Simulation summary

[r²SCAN] rock-salt SrS (space group Fm-3m), at 6 GPa: direction-averaged hole mass mh (harmonic mean) = 0.519 m_e, melting point = 3374 K [lab value: SrS (cubic, Fm-3m) at ambient pressure: melting point = 2226 °C]
[LDA (VWN)] WMoS2Se2 (space group P-6m2, hexagonal): direction-averaged hole mass mh (harmonic mean) = 0.747 m_e
[r2SCAN+rVV10] ordered AlP0.5As0.5 (space group R3m, rhombohedral): direction-averaged hole mass mh (harmonic mean) = 0.336 m_e
[rSCAN] CsCl-type potassium iodide, +2.4% biaxial (110) strain at constant perpendicular cell length: direction-averaged hole mass mh (harmonic mean) = 0.891 m_e
[PBE+U] PbZnSSe (space group P3m1, trigonal), constrained to the PbCdSSe lattice: direction-averaged hole mass mh (harmonic mean) = 0.650 m_e
[PBE] LiAuO (space group I4/mmm): direction-averaged hole mass mh (harmonic mean) = 1.779 m_e, VRH shear modulus G = 23.34 GPa, polycrystalline Young's modulus (Hill) = 62.82 GPa, elastic stiffness constant C11 = 112.3 GPa, elastic stiffness constant C12 = 70.04 GPa
[PBE+D3(BJ)] alpha-quartz silica, biaxial ε∥ = +1.5%, (11-20) plane (remark: doubtful): direction-averaged hole mass mh (harmonic mean) = 3.268 m_e
[r2SCAN+SOC] BiSbO4 (space group Cmmm): direction-averaged hole mass mh (harmonic mean) = 0.696 m_e
[RPBE] zinc-blende GaN (space group F-43m): direction-averaged hole mass mh (harmonic mean) = 0.365 m_e [lab value: GaN (hexagonal, P63mc): hole mass = 0.6 m_e (298 K)]
[PBE] GeSe, sheet, -1.6% uniaxial strain in its plane, at right angles to a shortest lattice vector: direction-averaged hole mass mh (harmonic mean) = 0.280 m_e, strain energy per atom = 1.525 meV/atom, uniaxial stress (tension positive) = -0.535 N/m
[PBE] ordered Cd0.5Zn0.5Te (space group P-4m2, tetragonal): direction-averaged hole mass mh (harmonic mean) = 0.174 m_e
[r²SCAN] ilmenite silver antimonate (space group R-3, rhombohedral) (remark: doubtful): direction-averaged hole mass mh (harmonic mean) = 1.919 m_e
[PBE] delafossite InAgO2 (space group R-3m, rhombohedral) (remark: doubtful): direction-averaged hole mass mh (harmonic mean) = 0.950 m_e
[r²SCAN] ordered Sn0.5Si0.5O2 (space group Pmma, orthorhombic), pressurized to 6 GPa (remark: doubtful): direction-averaged hole mass mh (harmonic mean) = 1.550 m_e
[PBEsol] LiYTe2 (space group R-3m, rhombohedral): direction-averaged hole mass mh (harmonic mean) = 0.357 m_e
[r²SCAN] Mg2Cd6S3Se5 (space group Cm), -1% biaxial strain in the (001) plane: direction-averaged hole mass mh (harmonic mean) = 0.423 m_e, strain energy per atom = 1.320 meV/atom, direction-averaged in-plane stress σip (positive for tension) = -0.698 GPa
[PBEsol] InAl3As3Sb (space group Ima2): direction-averaged hole mass mh (harmonic mean) = 0.197 m_e
[SCAN] cubic perovskite rubidium lead iodide: direction-averaged hole mass mh (harmonic mean) = 0.139 m_e
[mBJ] BaNCTeCl (space group P21/m) (remark: doubtful): direction-averaged hole mass mh (harmonic mean) = 2.041 m_e
[PBE] ordered Mg0.4Zn0.6O (space group R3m, rhombohedral), uniaxial [0001] strain of -1%: direction-averaged hole mass mh (harmonic mean) = 0.823 m_e, strain energy per atom = 0.806 meV/atom, σ (uniaxial, tension positive) = -1.735 GPa
[RPBE] KTlI2 (space group P-3m1, trigonal): direction-averaged hole mass mh (harmonic mean) = 1.727 m_e, VRH shear modulus G = 4.71 GPa, polycrystalline Young's modulus (Hill) = 12.32 GPa, elastic stiffness constant C11 = 15.24 GPa, elastic stiffness constant C12 = 8.49 GPa
[PBEsol] TiSiC2 (space group P3m1, trigonal): direction-averaged hole mass mh (harmonic mean) = 1.668 m_e
[PBEsol] RbAuSe (space group Cmcm, orthorhombic): direction-averaged hole mass mh (harmonic mean) = 0.743 m_e
[PBE] InAl3PAs3 (space group R3m, rhombohedral): direction-averaged hole mass mh (harmonic mean) = 0.268 m_e